Calculated properties

Q: What does HSE06-D3(BJ) on r2SCAN+rVV10 geometries give for bilayer PtS2 stacked AbC AcB with one layer rotated in plane by 180° (under a vertical pressure of 4 GPa, sites lettered from the bottom, anions in capitals) (remark: not checked against measurements)?
A: The potential step (top vacuum minus bottom vacuum) is 163.7 mV.

Task: estimate the rev-vdW-DF2 result for the H-transfer step from adsorbed CH3N(C)CH2CNCH2 to the Ni(111) surface, CH3N(C)CH2CNCH2* → CH3N(C)CH2CNCH* + H*.
Answer: carbon-hydrogen distance in the activated complex (bond being broken) 1.65 Å, TS imaginary mode frequency with a frozen slab (absolute value) 831 1/cm, net Bader charge of the adsorbate at the transition state -0.84 e and zero-point vibrational energy correction to the forward reaction barrier -0.16 eV

Q: What does scalar-relativistic PBE0 give for the Be + Y system (two neutral atoms in free space) (lowest electronic state found, relative to the separate atoms) (remark: not checked against measurements)?
A: The interaction potential at an internuclear distance of 1.4 Å is 7.898 eV, the interaction potential at an internuclear distance of 1.5 Å is 5.692 eV, the interaction potential at an internuclear distance of 1.6 Å is 4.146 eV, the interaction potential at an internuclear distance of 1.8 Å is 2.057 eV, the interaction potential at an internuclear distance of 2 Å is 0.583 eV and the interaction potential at an internuclear distance of 2.2 Å is -0.241 eV.

Task: estimate the HSE06 on r2SCAN geometries result for GaN:Ge (P63mc, [Ge] = 2.7×10²¹ cm⁻³, 6.25% of N sites) (periodic array of neutral dopants, at the undoped r2SCAN lattice, no spin-orbit coupling) (remark: not checked against measurements; the valence band edge is ill-defined).
Answer: theoretical mean energy of the third-lowest majority-spin impurity band in the gap (above the valence band edge) 1.51 eV, theoretical bottom of the third-lowest majority-spin impurity band in the gap (above the valence band edge) 0.82 eV, theoretical top of the third-lowest majority-spin impurity band in the gap (above the valence band edge) 2.07 eV, filling of the third-lowest majority-spin impurity band in the gap 94 %, share on Ge of the third-lowest majority-spin impurity band in the gap 33 % and share on Ge's neighbors of the third-lowest majority-spin impurity band in the gap 28 %

Task: estimate the PBE0-D3(BJ) result for gaseous BCl2(OSiMe3).
Answer: shortest B-Cl bond length (center to ligand) 1.759 Å, longest B-Cl bond length, centre to ligand 1.772 Å, central-atom-to-ligand B-O distance 1.321 Å, central B atomic charge from intrinsic atomic orbitals 0.35 e and q(B) of the central atom from Bader analysis 2.19 e

Q: What does ωB97M-V/SMD//B3LYP-D4 give for the oxidation by aqueous H2O2 of the Si–Si bond in silicon modeled as a SiH(SiH3)2–SiH3 cluster (3 further explicit waters, etchant at 1 mol/L, multistep oxidation) (remark: this method missed its lab check)?
A: The ΔG‡(25 °C, largest rise from reactants or any earlier minimum) is 132.2 kJ/mol, the log10 of the per-bond transition state theory rate in s⁻¹ at 25 °C in 1 M etchant is -10.4 and the log k_2 (Eyring, per bond, k_2 in M⁻¹ s⁻¹, 25 °C, infinite dilution) is -10.4.

Q: What does transition-state theory on rev-vdW-DF2//r2SCAN+rVV10 give for the reaction [C2H6N]* + Ru(chd)(CO)3 → [C2H6N]Ru(chd)(CO)2* + CO (Ru(chd)(CO)3 = tricarbonyl(1,3-cyclohexadiene)ruthenium) at a full inhibitor layer of bis(dimethylamino)dimethylsilane (bound by SiMe2(NMe2)2 → SiC4H12N* + C2H6N*; 1.1 per nm²) on bare TiN(100) slab (1.78 nm² cell, gas at 10 Pa) (remark: not checked against measurements; a spectator ligand has slipped on or left its metal; from a constrained structure, not a true saddle; its electronic state is in doubt; the true top may be higher; with estimated vibrations)?
A: The base-10 logarithm of the per-site net rate in s⁻¹ at 150 °C, assuming no competing reactions is -22.6, the base-10 logarithm of the per-site net rate in s⁻¹ at 250 °C, assuming no competing reactions is -18.8 and the base-10 logarithm of the per-site net rate in s⁻¹ at 350 °C, assuming no competing reactions is -16.2.

Q: What does hybrid DFT (HSE06) give for Fe on Si's site in diamond cubic Si [Fd-3m] (charge -1, spin 5/2, about Td symmetry, nucleus: Fe with 4 Si at 2.39 Å, part of the defect and with the most spin) (remark: transition-metal guests' couplings missed their lab check; the orbital term is left out, and may be large)?
A: The principal component of the ⁵⁷Fe hyperfine tensor (smallest in absolute value) is -6.34 MHz, the ⁵⁷Fe hyperfine principal value of intermediate magnitude is -6.34 MHz, the largest-magnitude principal value of the ⁵⁷Fe hyperfine tensor is -6.34 MHz and the core-polarization contribution to the ⁵⁷Fe isotropic hyperfine coupling constant is -22.8 MHz.

Q: What does RPBE give for an individual molybdenum atom adsorbed on W(110) with 1/4 ML of molybdenum embedded in the first atomic layer (remark: the same calculation in r2SCAN+rVV10 missed its lab check on metal adatoms; the added element's arrangement is assumed)?
A: The atomic adsorption energy with respect to the isolated atom (negative means binding) is -5.028 eV.

Q: What does r2SCAN on HSE06 geometries give for interstitial H in β-Si3N4 [P63/m] (charge 0, spin 1/2, about C3h symmetry, nucleus: Si with 4 N at 1.73 to 1.74 Å, 3.06 Å from the atom with the most spin, mean of 6 alike) (remark: this charge is never the stable one)?
A: The local spin population from Voronoi analysis is 0.000 electrons.

Q: What does PBE0-D3(BJ)//ωB97X-D3(BJ) give for gaseous RuMeCl2 (name: dichloro(methyl)ruthenium) (remark: not checked against measurements; a ground state's spin is unsure)?
A: The first adiabatic ionization energy is 9.08 eV.

Q: What does LAK on r2SCAN geometries give for an O atom (bonded to 3 In and 1 Zn; to 2 In and 2 Zn without the defect; 2.83 Å from the defect) at an O vacancy holding one H (charge -1; as H on metal; the missing O was bonded to 2 In and 1 Zn; nearest metals In at 1.9 Å, In at 2.0 Å, In at 2.6 Å, Ga at 3.2 Å and Ga at 3.3 Å) in a-InGaZnO4 (cooling rate 270 K/ps) (remark: such values missed their lab check; a learned potential made the glass; metals trap two of the electrons, and in HSE06 such forms are almost never as stable as charge +1; includes a lasting rearrangement of the glass)?
A: The ¹⁷O NMR quadrupolar coupling parameter C_Q is 3.63 MHz.